{"formula": "Ga2GeTe", "sg": "#166", "xc": "WC", "electronic density of states near the Fermi level (within about 0.4 eV) [states/eV per atom]": 0.467}
{"formula": "Cu3AsSe2S2", "sg": "#111", "case": "superlattice, 2/2 stacking", "xc": "PBEsol", "electronic density of states near the Fermi level (within about 0.4 eV) [states/eV per atom]": 0.430}
{"formula": "Fe3Ir4Cu", "sg": "P4/mmm", "xc": "LDA", "remark": "not the ground state", "electronic density of states near the Fermi level (within about 0.4 eV) [states/eV per atom]": 1.181, "spin polarization near the Fermi level [%]": -10.01, "largest local magnetic moment (spin contribution) [μ_B]": 2.409}
{"formula": "Au", "sg": "P6/mmm", "xc": "LDA", "electronic density of states near the Fermi level (within about 0.4 eV) [states/eV per atom]": 0.271}
{"formula": "intermetallic Ag3Pt", "sg": "#221", "xc": "HSE12s", "remark": "doubtful", "electronic density of states near the Fermi level (within about 0.4 eV) [states/eV per atom]": 0.220}
{"formula": "intermetallic Zr2Ta2FeCo", "sg": "#90", "case": "superlattice, 1/1 stacking", "xc": "AM05", "electronic density of states near the Fermi level (within about 0.4 eV) [states/eV per atom]": 1.175}
{"formula": "CuSF", "sg": "#12", "xc": "r2SCAN+D3(BJ)", "electronic density of states near the Fermi level (within about 0.4 eV) [states/eV per atom]": 0.495}
{"formula": "Sc2Pt2Pd2ZnCd", "sg": "P-4m2", "case": "2 + 2 superlattice", "xc": "PBEsol", "electronic density of states near the Fermi level (within about 0.4 eV) [states/eV per atom]": 0.406}
{"formula": "intermetallic IrFe2Co2Ni", "sg": "#4", "case": "superlattice, 2/2 stacking", "xc": "LDA", "electronic density of states near the Fermi level (within about 0.4 eV) [states/eV per atom]": 1.510, "spin polarization near the Fermi level [%]": -2.03, "largest local magnetic moment (spin contribution) [μ_B]": 2.198}
{"formula": "intermetallic NbMoIr2Co4", "sg": "#6", "case": "superlattice, 1/1 stacking", "xc": "MS2", "electronic density of states near the Fermi level (within about 0.4 eV) [states/eV per atom]": 0.807}
{"formula": "CrB", "sg": "Cmcm", "xc": "PBEsol", "electronic density of states near the Fermi level (within about 0.4 eV) [states/eV per atom]": 0.685}
{"formula": "Ag2B (silver boride)", "sg": "#194", "xc": "PBEsol", "electronic density of states near the Fermi level (within about 0.4 eV) [states/eV per atom]": 0.335, "maximum zone-centre vibrational frequency of the computational cell [cm^-1]": 459.2}
{"formula": "full-Heusler Co2FeGe", "xc": "PBEsol", "electronic density of states near the Fermi level (within about 0.4 eV) [states/eV per atom]": 1.142, "spin polarization near the Fermi level [%]": -66.67, "arithmetic mean of the Voigt and Reuss shear moduli [GPa]": 70.33, "Hill Young's modulus E_H [GPa]": 189.6, "C11 [GPa]": 248.2, "C12 [GPa]": 188.1}
{"formula": "Ca2Al4SnGe (calcium aluminum tin germanide)", "sg": "#65", "xc": "LDA", "electronic density of states near the Fermi level (within about 0.4 eV) [states/eV per atom]": 0.435}
{"formula": "ordered Pd3Se0.5S0.5", "sg": "#12", "case": "superlattice, 2/2 stacking", "xc": "r2SCAN", "electronic density of states near the Fermi level (within about 0.4 eV) [states/eV per atom]": 0.504}
{"formula": "HfZrNb4N2", "sg": "P21/m", "case": "2 + 2 superlattice", "xc": "MS-PBEl", "electronic density of states near the Fermi level (within about 0.4 eV) [states/eV per atom]": 0.776}
{"formula": "Au2NiGa", "sg": "I4/mmm", "xc": "HSE06", "electronic density of states near the Fermi level (within about 0.4 eV) [states/eV per atom]": 0.337}
{"formula": "NbMoS4", "sg": "R3m", "case": "2 + 2 superlattice", "xc": "BEEF-vdW", "electronic density of states near the Fermi level (within about 0.4 eV) [states/eV per atom]": 0.376}
{"formula": "MnCrS4 (manganese chromium sulfide)", "sg": "#187", "case": "superlattice, 1/1 stacking", "xc": "r2SCAN+D3(BJ)", "electronic density of states near the Fermi level (within about 0.4 eV) [states/eV per atom]": 0.414, "spin polarization near the Fermi level [%]": -10.05, "largest local magnetic moment (spin contribution) [μ_B]": 2.709}
{"formula": "intermetallic HfVRuNi", "sg": "#99", "xc": "PBEsol", "electronic density of states near the Fermi level (within about 0.4 eV) [states/eV per atom]": 1.054}
{"formula": "ordered Mg0.5Cd0.5Te", "sg": "#123", "case": "superlattice, 1/1 stacking", "xc": "r2SCAN-L", "electronic density of states near the Fermi level (within about 0.4 eV) [states/eV per atom]": 0.313}
{"formula": "Ta2Si (tantalum silicide)", "sg": "#140", "xc": "r2SCAN", "electronic density of states near the Fermi level (within about 0.4 eV) [states/eV per atom]": 0.538}
{"formula": "Zr2Co2Ni", "sg": "Immm", "xc": "BLYP", "electronic density of states near the Fermi level (within about 0.4 eV) [states/eV per atom]": 1.153}
{"formula": "Mo2RuPtSi2 (molybdenum ruthenium platinum silicide)", "sg": "#26", "case": "superlattice, 1/1 stacking", "xc": "LDA", "electronic density of states near the Fermi level (within about 0.4 eV) [states/eV per atom]": 0.744}
{"formula": "intermetallic ScAg4Sn", "sg": "#216", "xc": "PBEsol", "electronic density of states near the Fermi level (within about 0.4 eV) [states/eV per atom]": 0.677}
{"formula": "intermetallic ScAu", "sg": "#51", "xc": "PBEsol", "electronic density of states near the Fermi level (within about 0.4 eV) [states/eV per atom]": 0.822}
{"formula": "SnPbTe2 (tin lead telluride)", "sg": "#187", "case": "superlattice, 2/2 stacking", "xc": "r2SCAN+rVV10", "electronic density of states near the Fermi level (within about 0.4 eV) [states/eV per atom]": 0.130}
{"formula": "intermetallic U2CuAuSn2", "sg": "#164", "case": "superlattice, 2/2 stacking", "xc": "rVV10", "electronic density of states near the Fermi level (within about 0.4 eV) [states/eV per atom]": 1.309, "spin polarization near the Fermi level [%]": 38.79, "largest local magnetic moment (spin contribution) [μ_B]": 2.311}
{"formula": "intermetallic Ir2Rh4Al3Ga3", "sg": "#47", "case": "superlattice, 2/2 stacking", "xc": "HSE06", "electronic density of states near the Fermi level (within about 0.4 eV) [states/eV per atom]": 0.244}
{"formula": "intermetallic PdAg4", "sg": "#71", "xc": "M11-L", "electronic density of states near the Fermi level (within about 0.4 eV) [states/eV per atom]": 0.262}
{"formula": "intermetallic SrCaMgGa7", "sg": "#25", "case": "superlattice, 1/1 stacking", "xc": "PBEsol", "electronic density of states near the Fermi level (within about 0.4 eV) [states/eV per atom]": 0.257}
{"formula": "intermetallic Sr2Rh", "sg": "#225", "xc": "rSCAN", "electronic density of states near the Fermi level (within about 0.4 eV) [states/eV per atom]": 0.706}